{"compound": "tetragonal La5CaS8", "space_group": "No. 82", "system": "neutral S self-interstitial (S_i), 28-atom host supercell", "method": "r2SCAN+SOC", "density of states within about 0.4 eV of the Fermi level [states/eV per atom]": 0.030}
{"compound": "Hf2TaNb3C6", "space_group": "P-3m1", "system": "neutral Hf vacancy, 36-atom cell", "method": "r²SCAN", "density of states within about 0.4 eV of the Fermi level [states/eV per atom]": 0.256}
{"compound": "tetragonal Zn2Co2Cr", "space_group": "No. 139", "system": "Mn replacing Cr (Mn_Cr), 1/5 substitution", "method": "LDA", "density of states within about 0.4 eV of the Fermi level [states/eV per atom]": 0.764}
{"compound": "cubic Fe4LaSr3O12", "space_group": "No. 229", "system": "neutral antisite La on the Sr sublattice (La_Sr), 40-atom host supercell", "method": "BEEF-vdW", "density of states within about 0.4 eV of the Fermi level [states/eV per atom]": 0.352, "net spin moment of the cell [μB]": 27.63, "largest spin moment on one atom [μB]": 2.917}
{"compound": "orthorhombic Ni2Ru4VTi", "space_group": "No. 65", "method": "r²SCAN", "density of states within about 0.4 eV of the Fermi level [states/eV per atom]": 0.845, "energy of mixing from VRu2Ni and TiRu2Ni in the P4/mmm structure [meV/atom]": -3.179}
{"compound": "NiAs-type AlAs", "space_group": "P63/mmc", "system": "Ta substituting for Al, 1 in 18", "method": "OFR2", "density of states within about 0.4 eV of the Fermi level [states/eV per atom]": 0.226}
{"compound": "rock-salt InAs", "space_group": "No. 225", "system": "Si replacing In (Si_In), 12.5% Si doping", "method": "r²SCAN", "remark": "doubtful: the k-mesh, or the interpolation on it, may be too coarse", "density of states within about 0.4 eV of the Fermi level [states/eV per atom]": 0.421}
{"compound": "A15 Nb3Si", "space_group": "Pm-3n", "system": "Pt substituting for Nb, 1 in 24", "method": "HISS", "density of states within about 0.4 eV of the Fermi level [states/eV per atom]": 0.630}